First-principles data

| compound | case | method | remark | result |
|---|---|---|---|---|
| Si–O bond cleavage in SiF$_{3}$-OSiH$_{3}$ (a cluster model of SiO$_{2}$) by HF$_{2}$⁻ in aqueous solution | 1 supplementary explicit water, [etchant] 1 mol/L, associative route offered as an alternative to the lowest one found | LC-ωPBE-D3(BJ)/SMD//B3LYP-D4 | this method missed its lab check; rough, as a constrained structure stands in for a saddle; with so few waters the barrier may be far off | activation free energy at 25 °C (largest rise from the reactants or any earlier minimum) 33.8 kJ/mol |
| the aqueous cleavage of the Zn-O bond of Zn(OH)(H2O)2-OZn(OH)(H2O)2 (a cluster model of an oxide of In, Ga, Zn or Sn, such as IGZO or ITO) by H2O2 (keeping its O-O bond) | 3 further explicit waters, etchant at 1 mol/L, a path on which the metal first binds the new group | ωB97M-V/C-PCM//B3LYP-D4 | this method missed its lab check; the metal has fewer neighbors than in many solids, so may react far more easily than its film; the metal may hold too few waters; ωB97M-V's barriers on metals are below measured ones; forms with a further bridge, which can be much lower, were left out | activation free energy at 25 °C (largest rise from the reactants or any earlier minimum) 31.4 kJ/mol; decadic logarithm of the Eyring–Polanyi rate per bond in s⁻¹ at 25 °C with etchant at 1 mol dm⁻³ 7.3 |
| aqueous cleavage of the Si-O bond of Si(OH)2F-OH by two HF | associative route in 1 M pre-associated etchant with 3 extra explicit solvent waters, an alternative to the lowest-lying route located | LC-ωPBE-D3(BJ)/SMD//B3LYP-D4 | this method missed its lab check | activation free energy at 25 °C (largest rise from the reactants or any earlier minimum) 50.4 kJ/mol |
| hydrolysis of the Si–N bond in the silicon nitride cluster model SiF$_{3}$-NHSiH$_{3}$ by water in aqueous solution | no added explicit waters, c(etchant) = 1 mol dm⁻³, alternative associative mechanism, the lowest path found being another | r2SCAN-D4/SMD//B3LYP-D4 | this method missed its lab check; ωB97M-V's Si-N barriers are far below those from measured etch rates | activation free energy at 25 °C (largest rise from the reactants or any earlier minimum) 93.0 kJ/mol |
| H$_{3}$PO$_{4}$-facilitated water attack on cluster-modeled SiGe (Si(GeH$_{3}$)$_{3}$-OH) with Si-O bond rupture in an aqueous medium | associative attack at 1 molar etchant, with 3 more water molecules included explicitly | PBE0-D3(BJ)/SMD//B3LYP-D4 | this method missed its lab check | activation free energy at 25 °C (largest rise from the reactants or any earlier minimum) 79.9 kJ/mol; decadic logarithm of the Eyring–Polanyi rate per bond in s⁻¹ at 25 °C with etchant at 1 mol dm⁻³ -1.2 |
| aqueous reaction of HF with GeF$_{3}$-NHGe(OH)$_{3}$ (a model cluster for the oxidised surface of germanium nitride) that breaks the Ge–N bond | 1 M etchant, 3 more waters treated explicitly, associative channel, distinct from the lowest-lying path found | LC-ωPBE-D3(BJ)/SMD//B3LYP-D4 | this method missed its lab check | activation free energy at 25 °C (largest rise from the reactants or any earlier minimum) 56.5 kJ/mol |
| the aqueous cleavage of the Si-Si bond of SiH2(SiH3)-SiH3 (a cluster model of silicon) by HF | 6 further explicit waters, etchant at 1 mol/L, an alternative to the lowest path found, direct path with no adduct | r2SCAN-D4/SMD//B3LYP-D4 | this method missed its lab check | activation free energy at 25 °C (largest rise from the reactants or any earlier minimum) 109.7 kJ/mol |
| the aqueous cleavage of the Ge-Ge bond of GeH3-GeH3 (a cluster model of germanium) by NH2O⁻ | 3 further explicit waters, etchant at 1 mol/L, direct path with no adduct | ωB97M-V/SMD//B3LYP-D4 | this method missed its lab check; ωB97M-V's barriers for Ge and SiGe are far above those from measured etch rates | activation free energy at 25 °C (largest rise from the reactants or any earlier minimum) 114.1 kJ/mol; decadic logarithm of the Eyring–Polanyi rate per bond in s⁻¹ at 25 °C with etchant at 1 mol dm⁻³ -7.2; base-10 logarithm of the second-order rate constant per bond in L/(mol·s) from the Eyring equation at 25 °C and infinite dilution -7.2 |
| H$_{3}$PO$_{4}$-induced splitting of the Si–N bond in a water-solvated silicon nitride cluster (Si(NH$_{2}$)$_{3}$-NH$_{2}$) | associative attack at 1 molar etchant, with 4 more water molecules included explicitly | ωB97M-V/C-PCM//B3LYP-D4 | this method missed its lab check; ωB97M-V's Si-N barriers are far below those from measured etch rates | activation free energy at 25 °C (largest rise from the reactants or any earlier minimum) 56.8 kJ/mol; decadic logarithm of the Eyring–Polanyi rate per bond in s⁻¹ at 25 °C with etchant at 1 mol dm⁻³ 2.8 |
| Si-O bond scission in Si(OSiH$_{3}$)(CH$_{3}$)$_{2}$-OSiH$_{3}$ (low-k OSG cluster model) by aqueous HF in the presence of H$_{3}$PO$_{4}$ | 3 additional explicit water molecules, 1 M preassociated etchant, direct pathway without an adduct, not the lowest pathway found | ωB97M-V/C-PCM//B3LYP-D4 | this method missed its lab check | activation free energy at 25 °C (largest rise from the reactants or any earlier minimum) 110.3 kJ/mol |
| the aqueous oxidation of the Si-H bond of SiH3-H by H2O2 with F⁻ | 3 further explicit waters, etchant at 1 mol/L, its parts already together, an alternative to the lowest path found, multistep oxidation | ωB97M-V/SMD//B3LYP-D4 | this method missed its lab check | activation free energy at 25 °C (largest rise from the reactants or any earlier minimum) 134.7 kJ/mol |
| the aqueous cleavage of the Ge-Ge bond of GeH2-Ge on an edge of a ten-atom cage cut from germanium and capped with H, as on a (100) face (a cluster model of germanium) by F⁻ | 3 further explicit waters, etchant at 1 mol/L, direct path with no adduct | LC-ωPBE-D3(BJ)/SMD//B3LYP-D4 | this method missed its lab check; ωB97M-V's barriers for Ge and SiGe are far above those from measured etch rates | activation free energy at 25 °C (largest rise from the reactants or any earlier minimum) 172.0 kJ/mol; decadic logarithm of the Eyring–Polanyi rate per bond in s⁻¹ at 25 °C with etchant at 1 mol dm⁻³ -17.3 |